BaNi2SbAs (P4/nmm) by r2SCAN → abs(C_Q) for Sb 103 MHz, highest pure quadrupole resonance frequency of antimony 31.0 MHz, EFG V_zz (As) -13.8 ×10²¹ V/m², asymmetry parameter of the electric field gradient at As 0.00, abs(C_Q) for As 104 MHz, highest pure quadrupole resonance frequency of arsenic 52.0 MHz
C14H14Cl2CuN2O2 (P-1) by r2SCAN+rVV10 → abs(C_Q) for Cu 72.5 MHz, highest pure quadrupole resonance frequency of copper 36.4 MHz, EFG V_zz (O) -17.0 ×10²¹ V/m², asymmetry parameter of the electric field gradient at O 0.25, abs(C_Q) for O 10.5 MHz, highest pure quadrupole resonance frequency of oxygen 3.12 MHz
CsZnSbTe3 (Cmcm) by r2SCAN+rVV10 → abs(C_Q) for Zn 7.09 MHz, highest pure quadrupole resonance frequency of zinc 2.09 MHz, EFG V_zz (Sb) 2.56 ×10²¹ V/m², asymmetry parameter of the electric field gradient at Sb 0.16, abs(C_Q) for Sb 33.6 MHz, highest pure quadrupole resonance frequency of antimony 10.0 MHz
Sc4Ru3Al (P4/mmm) by r2SCAN → abs(C_Q) for Al 0.729 MHz, highest pure quadrupole resonance frequency of aluminum 0.219 MHz
LuAc2SbO7 (Imma) by r2SCAN → abs(C_Q) for Sb 165 MHz, highest pure quadrupole resonance frequency of antimony 49.1 MHz
InAl2CrSe6 (C2/c) by r2SCAN → abs(C_Q) for Al 3.55 MHz, highest pure quadrupole resonance frequency of aluminum 0.952 MHz, EFG V_zz (Cr) -0.62 ×10²¹ V/m², asymmetry parameter of the electric field gradient at Cr 0.20, abs(C_Q) for Cr 2.24 MHz, highest pure quadrupole resonance frequency of chromium 1.13 MHz
NbNi9Ge2 (P4/mmm) by r2SCAN → abs(C_Q) for Ge 3.30 MHz, highest pure quadrupole resonance frequency of germanium 0.551 MHz
La2Ru2CP2 (C2/m) by r2SCAN → abs(C_Q) for Ru 27.7 MHz, highest pure quadrupole resonance frequency of ruthenium 8.13 MHz, EFG V_zz (C) -2.64 ×10²¹ V/m², asymmetry parameter of the electric field gradient at C 0.05, EFG V_zz (P) -2.64 ×10²¹ V/m², asymmetry parameter of the electric field gradient at P 0.98
YRu2Al2B (P4/mmm) by r2SCAN → abs(C_Q) for B 1.53 MHz, highest pure quadrupole resonance frequency of boron 0.765 MHz
SrPdIn (Pnma) by r2SCAN → abs(C_Q) for In 138 MHz, highest pure quadrupole resonance frequency of indium 23.0 MHz
LiMoSb2O8 (Cmmm) by r2SCAN+U → abs(C_Q) for Mo 7.15 MHz, highest pure quadrupole resonance frequency of molybdenum 2.14 MHz, EFG V_zz (Sb) 7.41 ×10²¹ V/m², asymmetry parameter of the electric field gradient at Sb 0.09, abs(C_Q) for Sb 97.2 MHz, highest pure quadrupole resonance frequency of antimony 29.1 MHz
Rb2Cu2ZrTe4 (C222) by r2SCAN+rVV10 → abs(C_Q) for Zr 12.6 MHz, highest pure quadrupole resonance frequency of zirconium 3.78 MHz, EFG V_zz (Te) 16.8 ×10²¹ V/m², asymmetry parameter of the electric field gradient at Te 0.75
Ca2PdAg (P4/mmm) by r2SCAN → abs(C_Q) for Pd 5.52 MHz, highest pure quadrupole resonance frequency of palladium 1.65 MHz, EFG V_zz (Ag) 0.59 ×10²¹ V/m², asymmetry parameter of the electric field gradient at Ag 0.00
BaIrB (P4/nmm) by r2SCAN+rVV10 → abs(C_Q) for B 0.956 MHz, highest pure quadrupole resonance frequency of boron 0.478 MHz
Ba2MgZn3Ga4 (P-4m2) by r2SCAN → abs(C_Q) for Mg 2.82 MHz, highest pure quadrupole resonance frequency of magnesium 0.846 MHz
C6H9NO5S (P21) by r2SCAN+rVV10 → abs(C_Q) for S 9.19 MHz, highest pure quadrupole resonance frequency of sulfur 4.66 MHz
La3Co4Si4 (I-43m) by r2SCAN → abs(C_Q) for Co 13.3 MHz, highest pure quadrupole resonance frequency of cobalt 2.84 MHz, EFG V_zz (Si) -2.82 ×10²¹ V/m², asymmetry parameter of the electric field gradient at Si 0.00
BaIn4Sn2 (P42/mnm) by r2SCAN → abs(C_Q) for In 54.9 MHz, highest pure quadrupole resonance frequency of indium 9.15 MHz, EFG V_zz (Sn) -13.7 ×10²¹ V/m², asymmetry parameter of the electric field gradient at Sn 0.02
BaIr2Zn (R3m) by r2SCAN → abs(C_Q) for Zn 36.9 MHz, highest pure quadrupole resonance frequency of zinc 11.1 MHz
LaGeS3 (Pna21) by r2SCAN → abs(C_Q) for Ge 22.6 MHz, highest pure quadrupole resonance frequency of germanium 3.52 MHz
Li2ScIrO6 (P21/c) by r2SCAN → abs(C_Q) for Sc 9.66 MHz, highest pure quadrupole resonance frequency of scandium 2.00 MHz
CeScGe (I4/mmm) by r2SCAN → abs(C_Q) for Ge 4.41 MHz, highest pure quadrupole resonance frequency of germanium 0.735 MHz
SrPdAs (I41md) by r2SCAN → abs(C_Q) for As 41.1 MHz, highest pure quadrupole resonance frequency of arsenic 21.1 MHz
HfNiCuSi2 (I-4m2) by r2SCAN → abs(C_Q) for Ni 2.39 MHz, highest pure quadrupole resonance frequency of nickel 1.19 MHz, EFG V_zz (Cu) 1.34 ×10²¹ V/m², asymmetry parameter of the electric field gradient at Cu 0.00, abs(C_Q) for Cu 7.14 MHz, highest pure quadrupole resonance frequency of copper 3.57 MHz
BaVMoO6 (C2) by r2SCAN+U → abs(C_Q) for V 5.37 MHz, highest pure quadrupole resonance frequency of vanadium 1.10 MHz, EFG V_zz (Mo) -11.0 ×10²¹ V/m², asymmetry parameter of the electric field gradient at Mo 0.16, abs(C_Q) for Mo 5.83 MHz, highest pure quadrupole resonance frequency of molybdenum 1.74 MHz
KScPuCl6 (P-31c) by r2SCAN+U → abs(C_Q) for Sc 4.29 MHz, highest pure quadrupole resonance frequency of scandium 0.909 MHz, EFG V_zz (Cl) -4.40 ×10²¹ V/m², asymmetry parameter of the electric field gradient at Cl 0.90, abs(C_Q) for Cl 8.69 MHz, highest pure quadrupole resonance frequency of chlorine 4.89 MHz
Cs2BaCdBr6 (P21/c) by r2SCAN+rVV10 → abs(C_Q) for Ba 5.69 MHz, highest pure quadrupole resonance frequency of barium 3.26 MHz, EFG V_zz (Cd) -0.58 ×10²¹ V/m², asymmetry parameter of the electric field gradient at Cd 0.84
BaSr4Ga2 (Cmmm) by r2SCAN → abs(C_Q) for Ga 19.1 MHz, highest pure quadrupole resonance frequency of gallium 9.56 MHz
CaCuF6 (R-3m) by r2SCAN → abs(C_Q) for Cu 1.31 MHz, highest pure quadrupole resonance frequency of copper 0.656 MHz, EFG V_zz (F) 21.5 ×10²¹ V/m², asymmetry parameter of the electric field gradient at F 0.30
Na2InAlS4 (I-4) by r2SCAN+rVV10 → abs(C_Q) for Al 5.34 MHz, highest pure quadrupole resonance frequency of aluminum 1.60 MHz, EFG V_zz (S) 8.01 ×10²¹ V/m², asymmetry parameter of the electric field gradient at S 0.82, abs(C_Q) for S 13.4 MHz, highest pure quadrupole resonance frequency of sulfur 7.43 MHz
ScPd8Bi2 (C2/m) by r2SCAN → abs(C_Q) for Bi 203 MHz, highest pure quadrupole resonance frequency of bismuth 33.7 MHz
K2Hf2S5 (C2/c) by r2SCAN+rVV10 → abs(C_Q) for Hf 1404 MHz, highest pure quadrupole resonance frequency of hafnium 297 MHz